a-SiO2 (4.1 OH/nm²), reaction [C2H3O2]* + Hf(MeCp)2Me(OMe) → Me* + [C2H3O2]Hf(MeCp)2(OMe) (Hf(MeCp)2Me(OMe) = methoxo(methyl)bis(methylcyclopentadienyl)hafnium) at a full inhibitor layer of acetic acid (bound by AcOH + OH* → C2H3O2* + H2O; 3.4 per nm²), less one molecule per cell,, 1.45 nm² cell by HSE06-D3(BJ)//r2SCAN+rVV10 (remark: not checked against measurements; one patch of a glass that a learned potential made; the separated products may be too high; the slab has a lower form) → reaction energy from the separated reactants to the separated products -0.61 eV
Co at the coincidence interface of Rh(111) with β-Si3N4(0001), one solute atom per 1.56 nm², matched at 25:3 surface cells, rotated by 30°, Si3N4 strained by 2% and 2% by r2SCAN (remark: not checked against measurements; an idealized interface, with no sites tried inside the Si3N4) → ΔE_seg for the most stable segregation site, bulk Rh substitutional reference (negative = attractive) -0.33 eV
3C-silicon carbide, C-site Nb, charge +1, Nb relaxed off the site, no free-carrier scattering, 1e20 defects/cm³ by PBEsol (partly with r2SCAN force constants) + T-matrix and Boltzmann transport (remark: the same calculation in r2SCAN missed its lab check on dopants that give free carriers; the defect's scattering is probably a little low; may not be converged in the phonon mesh; from a small supercell, whose images affect the defect strongly) → κ_lat(200 K) 196 W/(m K), κ_lat(400 K) 120 W/(m K), κ_lat(600 K) 89.5 W/(m K)
gas-phase abstraction Ru(chd)(CO)3 + CH3 → Ru(cyclo[CH2CHCHCHCHCH])(CO)3 + CH4, chd: 1,3-cyclohexadiene by PBE0-D3(BJ)//ωB97X-D3(BJ) (remark: the same calculation in ωB97M-V missed its lab check on transition metals' reaction enthalpies) → enthalpy change of the reaction at 298 K -73.6 kJ mol⁻¹
isolated neutral Mg–Zn diatomic system, lowest electronic state found, relative to the separate atoms by scalar-relativistic CCSD(T) (remark: not checked against measurements) → pair interaction energy at an interatomic distance of 0.2 Å 6885.4 eV, pair interaction energy at an interatomic distance of 0.25 Å 4389.7 eV, pair interaction energy at an interatomic distance of 0.3 Å 2870.4 eV, pair interaction energy at an interatomic distance of 0.35 Å 1942.2 eV, pair interaction energy at an interatomic distance of 0.4 Å 1357.9 eV, pair interaction energy at an interatomic distance of 0.45 Å 974.9 eV
CH3CCH* dissociation to CH2CCH* + H* over the hexagonal MoSi2(10-11) surface with Si termination by rev-vdW-DF2 (remark: not checked against measurements) → reaction energy for separately adsorbed reactants and products -0.06 eV
fourth intermediate in the aqueous cleavage of the Si-N bond of Si(NH2)2(OH)-NHSiH3 (a cluster model of silicon nitride) by HF, 3 further explicit waters, etchant at 1 mol/L, associative path; at this point: adduct by B3LYP-D4/C-PCM → Si–N(leaving group) distance 1.783 angstrom, interatomic distance between Si and F in the new bond 1.741 angstrom, angle subtended at the central atom by the added group and the leaving group 179 deg
solid compound Al(C4H10O)Cl3 (C4H10O denotes the species with SMILES CCOCC), molecular crystal, space group P21/c, 4 formula units per primitive cell by r2SCAN+rVV10//rev-vdW-DF2 (remark: the same calculation in rev-vdW-DF2 missed its lab check on differences between like compounds; melting and decomposition are ignored) → base-10 logarithm of the vapor pressure in Pa at 25 °C -1.2, base-10 logarithm of the vapor pressure in Pa at 50 °C 0.1, base-10 logarithm of the vapor pressure in Pa at 100 °C 2.2, base-10 logarithm of the vapor pressure in Pa at 150 °C 3.7, temperature at which the vapour pressure of the solid reaches 1 Torr 372 K
copper (Cu) (Fm-3m, #225), bound vacancy–carbon pair, vacancies in equilibrium, under 1 bar each of CH4 and H2, if no compound forms by r2SCAN+rVV10 on rescaled r2SCAN geometries (remark: not checked against measurements) → log10 of the carbon solubility (atoms per host atom) at 100 °C -54.7, log10 of the carbon solubility (atoms per host atom) at 400 °C -27.5, log10 of the carbon solubility (atoms per host atom) at 800 °C -14.6
one Sc atom adsorbed on suspended graphene with an SW(55-77) defect, where it lands by r2SCAN+rVV10 (remark: this method missed its lab check) → vertical distance from the sheet midplane 1.65 angstrom
gaseous Co(iPr-amd), name: (N,N'-diisopropylacetamidinato)cobalt by binary-encounter-Bethe (BEB) theory on Hartree-Fock orbitals with an ωB97M-V threshold (remark: not checked against measurements; Hartree-Fock's electronic state may differ from DFT's) → Maxwell-averaged electron ionisation rate coefficient ⟨σv⟩ at Te = 2 eV 1.8e-15 m³/s, Maxwell-averaged electron ionisation rate coefficient ⟨σv⟩ at Te = 3 eV 8.5e-15 m³/s, Maxwell-averaged electron ionisation rate coefficient ⟨σv⟩ at Te = 5 eV 4e-14 m³/s, Maxwell-averaged electron ionisation rate coefficient ⟨σv⟩ at Te = 10 eV 1.9e-13 m³/s
a free-standing (011) film of 8 cation layers cut from polar orthorhombic (Pca21) HfO2, polar axis c, with 1 × (O replaced by N on the positive face and H⁺ added on the negative face) per 37 Å² cell by r2SCAN+rVV10 (remark: not checked against measurements) → mean cation Bader charge QB in cation layer 1 from the positively polarised surface 2.52 e, mean cation Bader charge QB in cation layer 2 from the positively polarised surface 2.61 e, mean cation Bader charge QB in cation layer 3 from the positively polarised surface 2.64 e, mean cation Bader charge QB in cation layer 4 from the positively polarised surface 2.65 e, mean cation Bader charge QB in cation layer 5 from the positively polarised surface 2.66 e, mean cation Bader charge QB in cation layer 6 from the positively polarised surface 2.66 e
diamond cubic silicon (Fd-3m, #227), H-vacancy pair (H_i–V_Si), in its lowest form at each charge by HSE06 → lowest principal value of the force dipole tensor at defect charge q = 0 (positive when it dilates the crystal) -18.9 eV, intermediate eigenvalue of the elastic dipole tensor in charge state 0 (positive for lattice expansion) -2.0 eV, maximum eigenvalue of the elastic dipole tensor Pij for q = 0 (positive = expansive) 3.2 eV
Ir(111) with an adatom, reaction Ir(hfac)* → Ir(hfac)(g) at the added Ir atom (originally bonded to 3 Ir), 1.59 nm² cell by rev-vdW-DF2//r2SCAN+rVV10 (remark: not checked against measurements) → E_des(etch product) 5.11 eV
a Si dangling bond (backed by two O and one Si) near the interface of SiO2 on Si(111), 1.4 Å into the amorphous SiO2 from interface 1, total charge +1, reaction: Si-H + H on an anion → bare Si + H2 by r2SCAN + transition-state theory with a kT/h prefactor (remark: one path at one site in one model; the reactants have a lower arrangement; the same calculation in HSE06 missed its lab check) → base-10 logarithm of the zero-point-corrected forward rate in s⁻¹ at 125 °C 7.4, base-10 logarithm of the zero-point-corrected forward rate in s⁻¹ at 400 °C 9.9
gaseous InMe2(CH2SiMe3), name: dimethyl(trimethylsilylmethyl)indium by ωB97M-V without VV10//ωB97X-D3(BJ) → dipole moment 0.26 D